Relaxed structures from a DFT study of Ge on As's site at the As core of the 30° Shockley partial in GaAs (F-43m)

They can include metastable forms and reference structures, such as a clean host or a free molecule. Learned potentials proposed many of the starting structures, and made any amorphous part.

The defect in the dipole's cell (As287Ga288Ge), relaxed in r2SCAN:
576
Lattice="21.4436 -19.6645 0.9696 20.3312 19.6645 -0.8532 0 0 16.0337" pbc="T T T"
As 12.494 9.409 -0.361
Ga 28.724 10.229 -0.287
As 17.193 6.132 -0.185
As 24.15 6.123 -0.153
Ga 19.512 6.941 -0.153
Ga 26.457 6.938 -0.205
As 19.487 9.395 -0.166
As 26.426 9.389 -0.211
Ga 14.828 10.215 -0.235
Ga 21.804 10.208 -0.16
As 14.855 12.677 -0.207
Ga 24.117 13.483 -0.154
As 21.911 2.851 -0.072
Ga 17.251 3.678 -0.119
Ga 24.216 3.67 -0.097
As 21.806 12.664 -0.125
Ga 17.186 13.487 -0.135
As 24.147 15.936 -0.079
Ga 22.024 0.398 0.046
As 17.252 15.944 -0.047
Ga 19.584 16.778 -0.023
As 12.956 -0.447 0.13
Ga 15.198 0.404 0.061
Ga 26.862 -2.858 0.238
Ga 12.969 -2.903 0.289
As 29.295 -6.935 0.402
As 31.643 -3.585 0.395
Ga 10.734 -6.295 0.475
Ga 31.623 -6.068 0.495
As 10.747 -3.898 0.468
As 8.394 -7.005 0.593
Ga 6.114 -2.886 0.705
Ga 33.999 -2.809 0.86
As 6.142 -0.414 0.854
Ga 3.91 0.438 0.972
As 41.223 -0.423 1.101
Ga 38.935 0.412 1.163
As 4.222 2.885 1.206
As 34.163 -0.368 1.284
Ga 6.585 3.694 1.269
As 6.637 6.152 1.374
Ga 34.49 3.746 1.507
As 34.529 6.187 1.539
Ga 8.985 6.93 1.554
Ga 11.328 10.255 1.617
As 9.566 -0.619 1.737
As 11.419 2.797 1.673
As 32.191 2.993 1.677
As 13.685 6.126 1.718
Ga 29.909 6.997 1.673
As 29.892 9.435 1.694
Ga 13.73 3.665 1.791
As 27.622 6.134 1.79
Ga 16.011 6.942 1.803
As 15.999 9.401 1.783
As 22.961 9.391 1.84
Ga 18.323 10.212 1.835
Ga 25.271 10.206 1.801
As 25.266 12.657 1.831
As 18.43 2.856 1.909
As 25.382 2.856 1.911
Ga 20.741 3.67 1.92
Ga 27.68 3.679 1.851
As 20.678 6.124 1.86
Ga 22.99 6.937 1.851
As 18.339 12.67 1.872
Ga 20.659 13.488 1.889
As 23.219 -0.419 2.049
As 30.043 -0.409 1.954
Ga 25.52 0.402 2.01
As 20.712 15.944 1.974
Ga 23.031 16.776 1.952
As 16.28 -0.416 2.117
Ga 11.737 0.372 2.076
Ga 18.574 0.406 2.072
As 18.731 -16.789 2.21
Ga 21.044 -15.958 2.175
As 21.043 -3.685 2.191
Ga 16.402 -2.869 2.219
Ga 23.355 -2.871 2.193
As 21.11 -13.502 2.254
Ga 16.5 -12.669 2.314
Ga 23.431 -12.684 2.263
As 16.504 -10.219 2.337
As 23.452 -10.227 2.292
Ga 18.813 -9.405 2.293
Ga 25.777 -9.413 2.334
As 18.79 -6.952 2.275
As 25.769 -6.956 2.308
Ga 21.102 -6.138 2.259
As 14.111 -3.702 2.304
As 28.052 -3.678 2.286
Ga 30.373 -2.822 2.322
Ga 14.154 -6.154 2.353
Ga 28.094 -6.135 2.379
Ga 9.565 -2.978 2.402
Ga 32.169 0.653 2.38
As 30.45 -10.256 2.484
Ga 11.879 -9.442 2.47
As 11.863 -7.004 2.497
As 32.793 -6.933 2.535
Ga 7.238 -6.189 2.61
As 7.258 -3.748 2.662
Ga 7.526 0.396 2.744
Ga 35.134 -6.151 2.756
As 35.19 -3.692 2.844
Ga 37.546 -2.891 2.935
As 2.828 -0.424 2.977
Ga 0.548 0.421 3.039
As 37.789 -0.437 3.149
Ga 35.506 0.365 3.25
As 7.793 2.823 3.26
As 35.618 2.854 3.463
Ga 10.166 3.582 3.596
As 10.163 6.071 3.592
Ga 33.381 6.987 3.564
As 12.493 9.405 3.648
Ga 31.085 3.846 3.691
As 31.051 6.26 3.681
Ga 12.49 6.928 3.696
Ga 28.738 10.228 3.717
As 14.922 2.851 3.841
As 28.842 2.86 3.843
As 17.187 6.124 3.824
Ga 26.464 6.95 3.799
As 19.488 9.394 3.841
As 26.433 9.401 3.795
Ga 14.824 10.218 3.774
Ga 21.806 10.211 3.848
As 14.846 12.683 3.805
As 21.916 2.854 3.933
Ga 17.246 3.668 3.893
Ga 24.218 3.671 3.909
As 24.159 6.126 3.853
Ga 19.508 6.938 3.856
As 21.817 12.669 3.881
Ga 17.177 13.487 3.878
Ga 24.133 13.49 3.852
As 24.185 15.949 3.927
Ga 22.061 0.402 4.044
Ga 28.914 0.38 3.98
As 17.234 15.944 3.973
Ga 19.563 16.774 3.991
As 19.769 -0.418 4.066
As 26.628 -0.422 4.058
Ga 15.055 0.405 4.09
As 22.185 -16.782 4.175
Ga 17.579 -15.964 4.231
Ga 24.517 -15.953 4.183
As 17.578 -3.69 4.218
As 24.532 -3.691 4.221
Ga 19.878 -2.87 4.187
As 12.738 -0.437 4.197
As 17.642 -13.505 4.301
As 24.587 -13.496 4.271
Ga 19.953 -12.683 4.266
Ga 26.92 -12.681 4.335
As 19.968 -10.226 4.294
Ga 22.285 -9.411 4.292
As 15.329 -6.964 4.341
As 22.268 -6.955 4.273
Ga 17.632 -6.142 4.282
Ga 24.588 -6.145 4.297
Ga 12.938 -2.884 4.301
Ga 26.85 -2.866 4.254
As 13.053 -10.244 4.44
As 26.951 -10.219 4.354
Ga 15.351 -9.411 4.353
As 29.299 -6.932 4.41
As 31.659 -3.583 4.4
Ga 29.287 -9.406 4.461
Ga 10.675 -6.138 4.486
Ga 31.629 -6.067 4.501
As 10.635 -3.665 4.494
As 8.385 -6.99 4.6
Ga 6.176 -2.897 4.713
As 6.415 -0.433 4.814
Ga 34.039 -2.847 4.854
Ga 4.094 0.415 4.938
Ga 32.254 0.648 4.864
As 41.15 -0.424 5.131
Ga 38.864 0.415 5.207
As 4.25 2.874 5.203
As 34.378 -0.434 5.279
Ga 6.603 3.675 5.258
As 6.648 6.139 5.368
Ga 34.512 3.75 5.485
As 34.538 6.189 5.547
As 32.228 2.973 5.641
Ga 8.989 6.928 5.557
Ga 11.327 10.254 5.624
As 11.381 2.782 5.709
As 13.674 6.111 5.732
Ga 29.904 7.006 5.711
As 29.891 9.442 5.713
Ga 13.718 3.644 5.812
Ga 27.671 3.684 5.829
As 27.617 6.139 5.798
Ga 16.005 6.933 5.812
As 15.995 9.394 5.788
As 22.96 9.388 5.848
Ga 18.322 10.206 5.842
Ga 25.27 10.2 5.811
As 25.259 12.649 5.846
As 30.242 -0.352 5.95
As 18.436 2.856 5.914
As 25.375 2.856 5.92
Ga 20.746 3.67 5.926
As 20.68 6.123 5.866
Ga 22.992 6.936 5.856
As 18.342 12.665 5.876
Ga 20.662 13.486 5.893
Ga 23.037 16.781 5.947
Ga 18.593 0.406 6.044
Ga 25.484 0.402 6.048
As 20.719 15.944 5.972
As 16.305 -0.422 6.063
As 23.195 -0.422 6.076
As 18.717 -16.787 6.224
Ga 21.034 -15.955 6.188
As 21.041 -3.687 6.206
Ga 16.41 -2.875 6.211
Ga 23.352 -2.873 6.206
As 21.104 -13.499 6.264
Ga 16.506 -12.666 6.32
Ga 23.425 -12.677 6.273
As 16.507 -10.218 6.35
As 23.453 -10.22 6.3
Ga 18.815 -9.405 6.304
Ga 25.779 -9.405 6.346
As 18.79 -6.952 6.29
As 25.777 -6.946 6.317
Ga 14.163 -6.162 6.347
Ga 21.101 -6.14 6.271
As 14.12 -3.711 6.285
As 28.076 -3.658 6.29
Ga 30.401 -2.785 6.32
Ga 11.629 0.379 6.268
Ga 11.879 -9.444 6.442
As 11.867 -7.006 6.436
Ga 28.106 -6.121 6.386
As 30.451 -10.259 6.49
As 32.789 -6.933 6.546
Ga 7.231 -6.21 6.63
Ga 9.529 -3.01 6.619
As 7.227 -3.771 6.711
Ga 35.128 -6.149 6.775
As 35.174 -3.689 6.879
As 2.871 -0.415 6.914
Ga 7.351 0.43 6.944
Ga 37.524 -2.88 6.955
Ga 0.583 0.421 6.994
As 37.702 -0.419 7.204
As 9.518 -0.617 7.258
Ga 35.408 0.442 7.34
As 7.759 2.852 7.289
As 35.6 2.899 7.484
Ga 10.151 3.598 7.631
As 10.154 6.081 7.604
Ga 33.375 6.991 7.568
Ga 31.087 3.728 7.677
As 31.071 6.18 7.679
Ga 12.487 6.931 7.707
As 12.493 9.406 7.655
Ga 28.725 10.227 7.73
As 28.814 2.884 7.841
As 17.193 6.132 7.831
Ga 26.457 6.938 7.811
As 26.427 9.389 7.806
Ga 14.827 10.213 7.782
As 14.854 12.675 7.81
Ga 29 0.44 7.914
As 14.946 2.85 7.85
As 21.913 2.852 7.944
Ga 17.257 3.679 7.898
Ga 24.217 3.671 7.919
As 24.151 6.123 7.863
Ga 19.513 6.94 7.864
As 19.488 9.395 7.851
Ga 21.804 10.208 7.856
As 21.806 12.663 7.892
Ga 17.185 13.486 7.881
Ga 24.117 13.479 7.864
As 24.14 15.934 7.939
As 26.7 -0.409 8.035
As 17.251 15.943 7.969
Ga 19.582 16.777 7.993
As 19.727 -0.416 8.083
Ga 15.212 0.41 8.072
Ga 22.027 0.399 8.063
As 22.194 -16.783 8.174
Ga 17.578 -15.958 8.247
Ga 24.526 -15.956 8.183
As 17.563 -3.686 8.23
As 24.542 -3.683 8.228
Ga 19.866 -2.868 8.196
As 12.967 -0.458 8.161
As 17.641 -13.501 8.313
As 24.59 -13.5 8.271
Ga 19.952 -12.681 8.277
Ga 26.926 -12.696 8.336
As 19.971 -10.225 8.304
Ga 22.287 -9.408 8.302
As 22.274 -6.953 8.281
Ga 17.621 -6.14 8.291
Ga 24.594 -6.138 8.304
Ga 12.989 -2.919 8.305
Ga 26.862 -2.858 8.255
As 13.032 -10.226 8.446
As 26.953 -10.23 8.359
Ga 15.34 -9.412 8.362
As 15.315 -6.961 8.353
As 29.294 -6.935 8.419
As 31.642 -3.586 8.412
Ga 29.285 -9.41 8.467
Ga 10.734 -6.305 8.486
Ga 31.623 -6.068 8.512
As 10.758 -3.897 8.491
As 8.393 -7.005 8.611
Ga 6.107 -2.9 8.736
Ga 33.998 -2.809 8.877
As 6.143 -0.426 8.876
Ga 3.905 0.441 8.985
As 41.218 -0.423 9.114
Ga 38.931 0.412 9.179
As 4.223 2.885 9.223
As 34.162 -0.368 9.301
Ga 6.59 3.683 9.291
As 6.639 6.144 9.388
Ga 34.49 3.747 9.524
As 34.529 6.188 9.556
Ga 8.984 6.931 9.573
Ga 11.328 10.254 9.633
As 11.425 2.806 9.701
As 32.191 2.993 9.694
As 13.687 6.129 9.737
Ga 29.909 6.997 9.689
As 29.893 9.434 9.71
As 9.582 -0.627 9.789
Ga 13.74 3.67 9.815
As 27.622 6.134 9.807
Ga 16.014 6.943 9.821
As 15.999 9.401 9.799
Ga 25.271 10.204 9.819
As 18.433 2.857 9.926
As 25.382 2.856 9.927
Ga 20.743 3.67 9.936
Ga 27.679 3.679 9.868
As 20.679 6.124 9.877
Ga 22.991 6.937 9.868
As 22.961 9.39 9.857
Ga 18.323 10.212 9.852
As 18.339 12.67 9.888
As 25.264 12.655 9.85
Ga 20.659 13.487 9.906
As 30.043 -0.409 9.972
Ga 25.52 0.403 10.027
As 20.71 15.944 9.991
Ga 23.027 16.775 9.973
As 16.281 -0.415 10.131
As 23.22 -0.419 10.067
Ga 11.769 0.389 10.103
Ga 18.576 0.407 10.086
As 18.73 -16.789 10.227
Ga 21.043 -15.957 10.192
As 21.044 -3.685 10.209
Ga 16.407 -2.869 10.234
Ga 23.356 -2.871 10.211
As 21.109 -13.502 10.271
Ga 16.5 -12.669 10.331
Ga 23.43 -12.684 10.28
As 23.452 -10.226 10.308
Ga 18.813 -9.405 10.31
As 18.791 -6.952 10.293
As 25.768 -6.955 10.325
Ga 21.102 -6.138 10.276
As 14.117 -3.704 10.326
As 28.052 -3.678 10.302
Ga 30.373 -2.822 10.339
As 16.504 -10.22 10.355
Ga 25.777 -9.412 10.351
Ga 14.157 -6.157 10.369
Ga 28.094 -6.135 10.396
Ga 9.566 -3.019 10.432
Ga 32.169 0.653 10.398
As 30.449 -10.256 10.5
Ga 11.88 -9.446 10.481
As 11.867 -7.008 10.507
As 32.793 -6.933 10.551
Ga 7.237 -6.196 10.633
As 7.253 -3.753 10.688
Ga 35.134 -6.151 10.772
Ga 7.487 0.407 10.777
As 35.19 -3.692 10.86
Ga 37.545 -2.891 10.951
As 2.821 -0.424 10.987
Ga 0.543 0.421 11.05
As 37.789 -0.437 11.166
Ga 35.505 0.366 11.267
As 7.803 2.826 11.283
As 35.617 2.855 11.48
Ga 10.184 3.59 11.637
As 10.163 6.076 11.608
Ga 33.381 6.989 11.58
Ga 31.085 3.847 11.708
As 31.051 6.261 11.698
Ga 12.492 6.933 11.716
As 12.494 9.408 11.664
Ga 28.737 10.227 11.734
As 17.189 6.126 11.841
Ga 26.464 6.949 11.816
As 26.432 9.399 11.813
Ga 14.825 10.221 11.791
As 14.846 12.684 11.821
As 14.927 2.854 11.862
As 28.842 2.861 11.86
Ga 17.249 3.67 11.91
Ga 24.218 3.671 11.926
As 24.158 6.125 11.87
Ga 19.509 6.938 11.873
As 19.489 9.395 11.858
Ga 21.806 10.211 11.865
As 21.816 12.668 11.898
Ga 17.178 13.488 11.895
Ga 24.131 13.49 11.872
As 24.184 15.948 11.944
Ga 28.914 0.38 11.997
As 21.916 2.854 11.951
As 17.234 15.945 11.99
Ga 19.563 16.775 12.008
As 19.765 -0.417 12.083
As 26.628 -0.422 12.075
Ga 15.052 0.406 12.103
Ga 22.059 0.402 12.061
As 22.184 -16.782 12.191
Ga 17.578 -15.963 12.248
Ga 24.516 -15.952 12.203
As 17.576 -3.689 12.237
As 24.531 -3.691 12.239
Ga 19.877 -2.869 12.204
As 12.739 -0.426 12.224
As 17.642 -13.505 12.319
As 24.587 -13.496 12.287
Ga 19.952 -12.683 12.283
As 19.968 -10.226 12.312
Ga 22.285 -9.41 12.309
As 22.267 -6.955 12.29
Ga 17.63 -6.141 12.298
Ga 24.588 -6.144 12.314
Ga 12.93 -2.879 12.315
Ga 26.85 -2.866 12.272
Ga 26.92 -12.682 12.35
As 26.952 -10.22 12.368
Ga 15.35 -9.41 12.37
As 15.327 -6.963 12.36
As 29.299 -6.932 12.426
As 31.66 -3.583 12.417
As 13.051 -10.242 12.456
Ga 29.287 -9.406 12.477
Ga 10.678 -6.146 12.497
Ga 31.629 -6.067 12.518
As 10.639 -3.684 12.519
As 8.386 -6.994 12.62
Ga 6.176 -2.895 12.747
As 6.392 -0.43 12.838
Ga 34.039 -2.846 12.871
Ga 4.082 0.416 12.948
Ga 32.254 0.649 12.882
As 41.152 -0.424 13.146
Ga 38.865 0.415 13.223
As 4.249 2.874 13.219
As 34.378 -0.433 13.297
Ga 6.601 3.678 13.283
As 6.648 6.142 13.381
Ga 34.511 3.752 13.503
As 34.537 6.191 13.564
Ga 8.99 6.93 13.576
Ga 11.328 10.256 13.641
As 11.402 2.794 13.721
As 32.228 2.974 13.658
As 13.682 6.124 13.749
Ga 29.904 7.007 13.728
As 29.89 9.443 13.731
Ga 13.718 3.661 13.828
Ga 27.671 3.684 13.846
As 27.617 6.139 13.815
Ga 16.009 6.941 13.829
As 15.999 9.4 13.805
Ga 25.266 10.196 13.829
As 18.435 2.856 13.933
As 25.375 2.856 13.937
Ga 20.744 3.669 13.944
As 20.678 6.122 13.884
Ga 22.99 6.933 13.873
As 22.957 9.385 13.865
Ga 18.324 10.21 13.859
As 25.254 12.642 13.864
As 18.343 12.667 13.893
Ga 20.663 13.488 13.91
As 30.242 -0.352 13.967
As 20.72 15.945 13.989
Ga 23.038 16.783 13.966
As 16.298 -0.42 14.082
As 23.192 -0.422 14.093
Ga 18.587 0.405 14.06
Ga 25.482 0.402 14.065
As 18.717 -16.787 14.24
Ga 21.034 -15.955 14.205
As 21.039 -3.686 14.224
Ga 16.402 -2.872 14.228
Ga 23.35 -2.873 14.223
As 21.105 -13.499 14.281
Ga 16.506 -12.665 14.338
Ga 23.426 -12.677 14.29
As 23.453 -10.22 14.317
Ga 18.813 -9.404 14.321
As 18.788 -6.951 14.307
As 25.777 -6.946 14.333
Ga 21.099 -6.139 14.289
As 14.111 -3.705 14.304
As 28.076 -3.659 14.307
Ga 30.402 -2.785 14.337
Ga 11.553 0.368 14.272
As 16.505 -10.216 14.367
Ga 25.78 -9.406 14.362
Ga 14.157 -6.155 14.364
Ga 28.106 -6.121 14.403
As 30.451 -10.257 14.507
Ga 11.878 -9.441 14.46
As 11.864 -7.004 14.455
As 32.789 -6.932 14.563
Ga 7.223 -6.209 14.648
Ga 9.532 -2.956 14.63
As 7.24 -3.782 14.728
Ga 35.129 -6.148 14.792
As 35.175 -3.689 14.896
As 2.871 -0.414 14.932
Ga 37.525 -2.879 14.973
Ga 0.584 0.42 15.011
Ga 7.387 0.427 14.96
Ge 9.511 -0.608 15.207
As 37.706 -0.419 15.222
As 7.745 2.862 15.31
Ga 35.41 0.442 15.357
As 35.601 2.9 15.5
Ga 10.141 3.595 15.632
As 10.155 6.081 15.62
Ga 33.374 6.994 15.586
Ga 31.087 3.729 15.694
As 31.071 6.181 15.696
Ga 12.485 6.934 15.723
Ga 29 0.44 15.931
As 14.942 2.849 15.864
As 28.814 2.885 15.858
As 19.723 -0.415 16.1
As 26.7 -0.409 16.051
As 22.194 -16.783 16.19
Ga 24.526 -15.957 16.2
As 17.558 -3.684 16.246
As 24.542 -3.683 16.244
Ga 19.862 -2.868 16.213
Ga 17.579 -15.958 16.264
As 17.641 -13.501 16.33
As 24.591 -13.499 16.288
Ga 19.953 -12.682 16.294
As 19.971 -10.225 16.32
Ga 22.288 -9.408 16.319
As 22.273 -6.953 16.298
Ga 17.617 -6.137 16.309
Ga 24.594 -6.139 16.321
Ga 26.927 -12.694 16.352
As 26.953 -10.229 16.376
Ga 15.338 -9.409 16.379
As 15.311 -6.957 16.37
As 13.03 -10.222 16.465
Ga 29.286 -9.41 16.484
